We ran SevenNet-l3i5 (machine-learned potential) on Ti3Co2Cu3 (P-62m) (remark: doubtful: it relaxed to a cell whose proportions differ from the given one's by over 8%) and found that its bulk modulus is 146 GPa.
When monoclinic H2LuO2S2Y (Pm, No. 6) is calculated with SevenNet-l3i5 (machine-learned potential), the bulk modulus is 65 GPa.
When Ba2SrGe6 (Immm) is calculated with PBEsol, the bulk modulus is 36 GPa.
We ran SevenNet-0 (machine-learned potential) on orthorhombic RuTi3 (Cmcm, No. 63) and found that its bulk modulus is 131 GPa.
When Ti4MoC5 (R-3m) is calculated with GFN1-xTB (tight binding), the bulk modulus is 235 GPa.
We ran PET-OMat-S (machine-learned potential) on monoclinic ordered LiBa0.5Sr0.25Ca0.25Bi (C2/m, No. 12) and found that its bulk modulus is 28 GPa.
When Ag5Al7 (Cmmm) is calculated with PBEsol, the bulk modulus is 101 GPa.
When rhombohedral AlV3Zr2 (R-3m, No. 166) is calculated with vdW-DF-cx, the bulk modulus is 141 GPa.
We ran HSE06+D3(BJ) on hexagonal S2Se6TaW3 (P-6m2, No. 187) and found that its bulk modulus is 71 GPa.
We ran PBEsol on Pd2AgSb (Fm-3m) and found that its bulk modulus is 146 GPa.
When cubic CoMn3Si (P213, No. 198) is calculated with PET-OMat-S (machine-learned potential), the bulk modulus is 167 GPa.
When hexagonal Al6FeSi2 (P-62m, No. 189) is calculated with PBEsol, the bulk modulus is 104 GPa.
We ran HSE12s on tetragonal Al2CuSc3 (P4/mmm, No. 123) and found that its bulk modulus is 83 GPa.
We ran PET-MAD-S 1.6 (machine-learned potential) on BaSrPtSi (R3m) and found that its bulk modulus is 20 GPa.
When TlNO2 (P3121) is calculated with r2SCAN, the bulk modulus is 27 GPa.
When orthorhombic LaMgNO (Pca21, No. 29) is calculated with SevenNet-l3i5 (machine-learned potential), the bulk modulus is 98 GPa.